Calculated properties

## free-standing slab model of the (011) surface of polar orthorhombic Pmn2_1 HfO2 containing 2 cation layers, orientation given for a 3.4 × 5.1 × 3.8 Å bulk cell, uncapped, face labels follow the film's initial, as-cut polarization
PBEsol on r²SCAN+rVV10 geometries results
remark: not checked against measurements
energy of the crystal that it was cut from relative to the bulk monoclinic (P21/c) phase: 115.1 meV per cation

## β-Si3N4(0001) surface with 6.0 NH2 and 6.0 NH groups per nm², Hf atom (in H7HfIN3Si; bonded to 3 N, and to 4 N of the surface) of the adsorbed product of the step Hf-N-H* + SiH2I2 → Hf-N-SiH2I* + HI (earlier: HfCl4 binds at N-H and loses Cl as HCl, then NH3 replaces the grafted group's Cl with NH2, releasing HCl (three times)), surface coverage 0.67 nm⁻²
HSE06 ΔSCF on r²SCAN+rVV10 geometries results
remark: not checked against measurements; the product may have lower forms; less sure for a transition metal in a compound
core-level Hf 4f7/2 binding-energy shift (relative to Hf bonded to 4 Cl in gaseous HfCl4): -4.96 eV

## Ru (P63/mmc, No. 194), Cl_i migration, approximately isotropic, value for the fastest direction, Cl2 gas at 1 bar, hypothetical dilute solid solution with no compound phases
RPBE + harmonic transition-state theory on rescaled r²SCAN geometries and vibrations results
remark: not checked against measurements; the small cell strains the interstitial, raising its energy; the small cell strains the saddle, raising its energy
log10 of the permeability in atoms/(m s) (100 °C): -87.2
log10 of the permeability in atoms/(m s) (400 °C): -40.6
log10 of the permeability in atoms/(m s) (800 °C): -18.9

## loss of one H atom from adsorbed CH3C(CH2)NCCHN to the Al/Co-terminated CoAl(110) surface, leaving CH3C(CH)NCCHN* and H*
RPBE//rev-vdW-DF2 results
activation barrier from the adsorbed reactant: 0.27 eV

## Nb (Im-3m), free-standing 2.97 nm thick (111) film, 31 atomic layers, 300 K, current along [1-21]
r²SCAN results
remark: not checked against measurements; a slightly lower magnetic state may exist
ballistic conductance per width (Fermi level shifted by -0.2 eV): 34.5 G₀/nm
ballistic conductance per width (Fermi level shifted by -0.1 eV): 31.1 G₀/nm
ballistic conductance per width (Fermi level shifted by +0.1 eV): 27.1 G₀/nm
ballistic conductance per width (Fermi level shifted by +0.2 eV): 24.1 G₀/nm

## beta-SiC, diffusion of C-site B via C vacancies, path: the lowest for long-range travel, charge +1
r²SCAN results
remark: a rival form or path lies close; not checked against measurements
migration barrier at a hydrostatic volume change of -1.5%: 5.635 eV
migration barrier at a hydrostatic volume change of +1.5%: 5.501 eV
migration barrier at -2% biaxial strain in the (001) plane in the most favourable orientation: 5.020 eV
migration barrier at +2% biaxial strain in the (001) plane in the most favourable orientation: 5.066 eV
migration barrier at -1% strain under uniaxial stress along [110] in the most favourable orientation: 5.421 eV
migration barrier at +1% strain under uniaxial stress along [110] in the most favourable orientation: 5.385 eV

## V_O defect in the interface region of a-Al2O3 on a-In3GaZn2O8, distance to interface 2 = 2.8 Å, in a-In3GaZn2O8, nearest neighbors 1 × Ga, 1 × In, 1 × Zn
HSE results
remark: one site in one model; a metastable level; the glass itself may hold the carrier; includes a wider rearrangement of the stack; not converged with the cell's size; this method missed its lab check
transition level above valence band of amorphous In3GaZn2O8 (+1/0): 2.14 eV
transition level below conduction band of amorphous In3GaZn2O8 (+1/0): 0.12 eV
transition level above valence band of amorphous Al2O3 (+1/0): 2.63 eV
transition level below conduction band of amorphous Al2O3 (+1/0): 2.80 eV

## Mg solute at the Σ9(114)[1-10] STGB in bcc Mo, 1 solute atom per 0.84 nm²
r²SCAN results
remark: this method missed its lab check
segregation energy from a substitutional site in bulk Mo (negative if bound) (most stable site): -1.10 eV

## free-standing (001) slab of tetragonal (P42/nmc) ZrO2 with 6 cation layers, hkl in the 3.6 × 3.6 × 5.2 Å cell setting, 2 HF/26 Å² adsorbed on each face
HSE06 on r²SCAN+rVV10 geometries results
remark: not checked against measurements; it may have no barrier to the lower form; sensitive to the arrangement of H; only metastable; the k-mesh can miss a band edge
ionisation energy (mean of both faces): 8.48 eV
electron affinity (mean of both faces): 2.92 eV
calculated band gap (counting any surface states): 5.55 eV

## C (Fd-3m, No. 227), Al_i, 1×10²⁰ cm⁻³ of defects in the -1 charge state, neglecting phonon-carrier scattering
r²SCAN + T-matrix and Boltzmann transport results
remark: this method missed its lab check on dopants that give free carriers
reduction of the lattice thermal conductivity at 300 K: 78 %
added thermal resistivity at 300 K: 1.5 m K/kW

## first intermediate in the aqueous cleavage of the Si-Sb bond of SiH2(OH)-SbH2 (a cluster model of antimony-doped silicon) by OH⁻, 3 further explicit waters, etchant at 1 mol/L, associative path; at this point: adduct
B3LYP-D4/C-PCM results
Si-Sb distance (bond to the leaving group): 3.079 Å

## a-Ta2O5 (4.7 OH/nm²), reaction O-H* + RuCp2 → O-Ru(C5H5)* + CpH (RuCp2 = bis(cyclopentadienyl)ruthenium), 1.27 nm² periodic slab model
r²SCAN+rVV10 results
remark: one patch of a glass that a learned potential made; the slab has a lower form
Bader charge of the reacting O atom at the transition state: -1.24 e
Bader charge of the reacting H atom at the transition state: 0.11 e
Bader charge of the reacting Ru atom at the transition state: 0.79 e

## interstitial boron at the coincidence boundary between RuAl(110) and the Ta-terminated (0001) surface of WC-type TaN, solute coverage 1 atom per 1.51 nm², 6:10 coincidence cell, 24.7° rotation, TaN strained 1.6% and -0.5%
r²SCAN results
remark: not checked against measurements; an idealized interface, with no sites tried inside the TaN; its electronic state is unsure; the host has moments that may be an artifact; the conductor would break within itself first
free-surface segregation energy from an interstitial site in bulk RuAl (negative if bound) (solute on the TaN fracture surface): -1.04 eV

## aqueous cleavage of the Si-H bond of Si(OSiH3)3-H (a cluster model of silicon's native oxide) by water, associative pathway in pure water, 3 extra explicit H2O
ωB97M-V/SMD//B3LYP-D4 results
remark: this method missed its lab check
gas-phase electronic part of the Gibbs energy barrier at 25 °C: 56.6 kJ/mol
continuum solvation part of the Gibbs energy barrier at 25 °C: 1.5 kJ/mol
zero-point part of the Gibbs energy barrier at 25 °C: 1.1 kJ/mol
thermal enthalpy part of the Gibbs energy barrier at 25 °C: -4.8 kJ/mol
entropic (-TΔS) part of the Gibbs energy barrier at 25 °C: 58.1 kJ/mol

## zinc-blende GaP (F-43m), S on P's site, charge +1
r²SCAN results
distance from S to Ga (the 4 nearest Ga): 2.46 Å
stretching force constant between S and Ga (the 4 nearest Ga): 2.6 eV/Å²

## the gas-phase reaction SiH3Me → SiH3 + Me
ωB97M(2)//PBE0-D3(BJ) results
bond dissociation enthalpy at 298 K: 376.8 kJ/mol

## amorphous InGaZnO4 generated with a cooling rate of 270 K/ps, O atom (bonded to 1 Ga and 3 Zn at 1.94 to 2.11 Å), quenched, defect-free, sample ID 7
r²SCAN results
remark: such values missed their lab check; a learned potential made the glass
quadrupole coupling C_Q of ¹⁷O: -2.41 MHz
field-gradient asymmetry η: 0.66

## wurtzite GaN (P63mc, No. 186), Mn_i, Δμ_i = 0 for all elements, relative to the elemental phases
r²SCAN with HSE06 band edges results
remark: a lower state may be missing; not checked against measurements
formation energy with Fermi level in mid gap: 3.84 eV
most stable charge with Fermi level in mid gap: 2 e

## Co at the Σ13 (431)[-111] symmetric tilt grain boundary in fcc Cu, substituting for Cu, 3.07 solute atoms per nm²
r²SCAN results
shortest Co-Cu distance: 2.44 Å
Bader charge of the Co solute: 0.25 e
expansion normal to the boundary, relative to the clean one: 0.01 Å
magnetic moment of the Co solute: 1.93 μB

## reaction HBr* + O* → OH* + Br* on Mo/N-terminated β-Mo2N(001)
harmonic transition-state theory on r²SCAN+rVV10//rev-vdW-DF2 results
remark: the same calculation in rev-vdW-DF2 missed its lab check on barriers; no saddle, as the path falls straight to the products
log10 of the forward rate constant in s⁻¹ (200 °C, per site at unit coverages): 12.6
log10 of the forward rate constant in s⁻¹ (300 °C, per site at unit coverages): 12.7
log10 of the forward rate constant in s⁻¹ (400 °C, per site at unit coverages): 12.8
log10 of the backward rate constant in s⁻¹ (300 °C, per site at unit coverages): -3.7

## single gas-phase pair of neutral In and Ba atoms, lowest state found, impact parameter b = 0, vs. E_cm
scalar-relativistic PBE0 results
remark: not checked against measurements
distance of closest approach (at 1000 eV): 0.738 Å
distance of closest approach (at 3000 eV): 0.532 Å

## gas-phase dissociative ionization e⁻ + WF6(SMe2) → WF6 + Me2S⁺ + 2 e⁻
PBE0-D3(BJ)//ωB97X-D3(BJ) results
remark: not checked against measurements
thermochemical threshold energy at 0 K: 8.61 eV

## the fourth intermediate in the aqueous cleavage of the Si-N bond of Si(NH2)2(OH)-N(SiH3)2 (a cluster model of silicon nitride) by acid hydrolysis with H3O⁺, 3 further explicit waters, etchant at 1 mol/L, associative path; at this point: adduct
ωB97M-V/SMD//B3LYP-D4 results
Si-N Wiberg bond order (bond to the leaving group): 0.41
intrinsic atomic orbital charge on the central Si: 1.77 e
intrinsic atomic orbital charge on the leaving N: -1.09 e

## CH2OH adsorbate on the Si/Ti-terminated Ti5Si3(0001) facet
r²SCAN+rVV10//rev-vdW-DF2 results
remark: the same calculation in rev-vdW-DF2 missed its lab check; run without spin, with rev-vdW-DF2's change with spin added; the program warned about an electronic state
formation energy (against CH4(g), H2O(g) and H2(g)): -0.32 eV

## gaseous Zr(OH)2, name: dihydroxozirconium
r²SCAN-D4//ωB97X-D3(BJ) results
remark: the singlet is spin-contaminated, so the true gap may differ much; a ground state's spin is unsure
electronic energy of the singlet relative to the triplet: 0.08 eV

## HfSiO4 (I41/amd), vacancy of Si, charge -2, spin 1, about C2 symmetry, nucleus: Hf with 8 O at 1.98 to 2.42 Å, 2.13 Å from the atom with the most spin, mean of 2 alike
PBEsol on HSE06 geometries results
remark: this charge is never the stable one; the isotropic part lacks core polarization
isotropic ¹⁷⁷Hf hyperfine coupling a: -0.33 MHz
axial ¹⁷⁷Hf hyperfine coupling b (A∥ = a + 2b): 0.74 MHz

## zinc-blende ZnSe (F-43m), Ge on Zn's site, with the pure elements as reservoirs
r²SCAN with HSE06 band edges results
remark: not checked against measurements
formation energy with Fermi level in mid gap: 2.40 eV
most stable charge with Fermi level in mid gap: 1 e

## gaseous PdCl2
r²SCAN-D4//PBE0-D3(BJ) results
remark: spin-orbit coupling is treated only roughly; the program warned about an electronic state
energy of the broken-symmetry singlet relative to the triplet: 15.1 kJ/mol

## HfCp2Cl2 adsorbed on amorphous Al2O3 with 7.2 OH per nm², undissociated, 0.90 molecules/nm²
r²SCAN+rVV10 results
remark: one small patch, and a learned potential made the glass; the surface is metastable, as it has a lower form
shortest bond from adsorbate Hf to surface O: 2.14 Å
shortest hydrogen bond (O-H···Cl, from the surface's H to the acceptor): 2.12 Å
largest change in Hf-Cl bond length on adsorption: 0.284 Å
largest change in Hf-C bond length on adsorption: 0.052 Å
largest change in C-C bond length on adsorption: -0.015 Å

## methylated a-SiO2 representing SiOCH, with surface densities of 2.8 nm⁻² for Si-CH3 and 1.4 nm⁻² for OH, reaction O-H* + Ru(acac)3 → O-Ru(acac)2* + Hacac (Ru(acac)3 = tris(acetylacetonato)ruthenium) at a full inhibitor layer of bis(dimethylamino)dimethylsilane (bound by SiMe2(NMe2)2 + H* → SiC4H12N* + C2H7N; 0.7 per nm²), A = 1.45 nm², P = 10 Pa
transition-state theory on r²SCAN+rVV10 results
remark: not checked against measurements; crowded by its periodic images; one patch of a glass that a learned potential made; the slab may have a lower form; with estimated vibrations
Arrhenius activation energy of the reaction from the adsorbed state (250 °C): 2.50 eV
log10 of the prefactor of the reaction from the adsorbed state in s⁻¹ (250 °C): 10.5
log10 of the rate constant of the reaction from the adsorbed state in s⁻¹ (250 °C): -13.6

## (Mg, Ti)-codoped w-GaN with Mg on 16.7% and Ti on 16.7% of cation sites, fully relaxed Ga32Mg8Ti8N48 supercell, one special quasi-random structure
r²SCAN+rVV10 results
remark: not checked against measurements
static permittivity perpendicular to c (at fixed strain): 10.78
static permittivity along c (at fixed strain): 12.48

## alpha-B2O3 (P3121)
optB88-vdW//rev-vdW-DF2 results
remark: not checked against measurements; has imaginary modes
harmonic free energy of formation at 200 °C (from α-boron and O2 gas at 1 bar): -2.269 eV/atom
harmonic free energy of formation at 300 °C (from α-boron and O2 gas at 1 bar): -2.214 eV/atom
harmonic free energy of formation at 400 °C (from α-boron and O2 gas at 1 bar): -2.161 eV/atom